DFT results

BO$_{2}$Rb (R$\bar{3}$c) by r2SCAN => highest phonon frequency ω$_{max}$ 1538 1/cm, mean phonon frequency 491 1/cm, Debye temperature Θ$_{D}$ based on the mean phonon frequency ⟨ω⟩ 942 K, widest gap in the phonon density of states 181 1/cm, phonon zero-point energy E$_{ZP}$ 91.3 meV per atom, specific heat capacity at constant volume c$_{V}$ (T = 298 K) 0.515 kJ/(kg K)
Cu$_{4}$P$_{8}$Si (I4$_{1}$/a) by r2SCAN => highest phonon frequency ω$_{max}$ 520 1/cm, highest long-wavelength LO phonon frequency ω$_{LO}$ 516 1/cm, mean phonon frequency 265 1/cm, Debye temperature Θ$_{D}$ based on the mean phonon frequency ⟨ω⟩ 509 K, widest gap in the phonon density of states 61 1/cm, phonon zero-point energy E$_{ZP}$ 49.3 meV per atom